| Crystal | Symmetry | Case | Method | Length of the most stretched Mg–O bond at 0% tensile strain [Å] | Length of the most stretched Mg–O bond at 1% tensile strain [Å] | Length of the most stretched Mg–O bond at 2.5% tensile strain [Å] | Length of the most stretched Mg–O bond at 5% tensile strain [Å] | Length of the most stretched Mg–O bond at 7.5% tensile strain [Å] | Length of the most stretched Mg–O bond at 10% tensile strain [Å] |
|---|---|---|---|---|---|---|---|---|---|
| MgO (magnesia) | Fm-3m, #225 | in tension along [110], other stresses relaxed | r²SCAN | 2.098 | 2.108 | 2.123 | 2.150 | 2.178 | 2.207 |